1. Ni2SrGeAs [I4mm]: r²SCAN product of resistivity and electron mean free path along the least favourable axis 15.0 ×10⁻¹⁶ Ω m²
2. TiMnBa2O6 [Fm-3m]: r2SCAN+U shear modulus of elasticity 119 GPa, modulus of elasticity 291 GPa, ν 0.22, calculated density 6.38 g cm⁻³, bulk modulus (K) 176 GPa, AU 0.17
3. NiMg2Tl3F9 [P-3m1]: r2SCAN+U shifted to the HSE06 gap long-wavelength refractive index 1.78, ε_inf 3.18, refractive index at 589 nm 1.82, static electronic birefringence 0.000, Δn(589 nm) 0.000, νd 36
4. P2Se2O9 [Cc]: HSE computed Eg^dir 4.43 eV, computed band gap including spin-orbit coupling 4.38 eV